crystal & space group & case & functional & volume [Å^3/atom] \\
\hline
dihafnium silicide & P-62m & - & SevenNet-0 (machine-learned potential) & 19.1 \\
Sc3RhCo2 & I4/mmm & P = 4.5 GPa & MACE-MPA-0 (machine-learned potential) & 15.3 \\
CaMnCl4 & P2/m & - & rev-vdW-DF2 & 24.8 \\
Sc4ZrAg5 & P4/mmm & - & r²SCAN & 20.0 \\